NaLiBeCl4 (I-4) was studied in PBE, where its magnetic moment equals 0.0 μB/atom.